Calculated properties

DFT (LDA) gives Ge2Ga2O5 (P-3m1) a computed band gap of 0.67 eV.